Simulation summary

crystal; symmetry; case; theory; remark; axial ⁹¹Zr hyperfine coupling b (A∥ = a + 2b) [MHz]
baddeleyite (ZrO2); -; nearest-neighbor V_{O}–La_{Zr} pair, charge -2, spin 1/2, on the O site with 3 Zr at a mean 2.09 Å, about C1 symmetry, nucleus: Zr with 7 O at 2.11 to 2.26 Å, 3.27 Å from the atom with the most spin; r2SCAN on HSE06 geometries; "hardly checked against measurements for such a metal; the orbital term is left out, and may be large; the isotropic part lacks core polarization; in a test radical the isotropic part was over 25% off the all-electron value"; -5.52
Hf1 O4 Zr1; Pc, #7; nearest-neighbor W_{Hf}–Sr_{Hf} pair, polar orthorhombic phase, Hf and Zr in alternate (001) planes, charge +1, spin 1/2, about C1 symmetry, nucleus: Zr with 7 O at 2.03 to 2.29 Å, 4.02 Å from the atom with the most spin; DD-PBE0 on HSE06 geometries; "this charge is never the stable one; the isotropic part lacks core polarization"; -5.19
baddeleyite-type HfO2; -; nearest-neighbor Cu_{i}–Zr_{Hf} pair, charge +2, spin 1/2, about C1 symmetry, nucleus: Zr with 7 O at 2.04 to 2.26 Å, part of the defect, 3.8 Å from the atom with the most spin; DD-PBE0 on HSE06 geometries; "hardly checked against measurements for such a metal; the isotropic part lacks core polarization"; -0.76
zircon-type ZrSiO4; -; nearest-neighbor V_{O}–La_{Zr} pair, charge -2, spin 1/2, about Cs symmetry, nucleus: Zr with 7 O at 2.13 to 2.32 Å, with the most spin; PBEsol on HSE06 geometries; "hardly checked against measurements for such a metal; the orbital term is left out, and may be large; the isotropic part lacks core polarization"; -17.0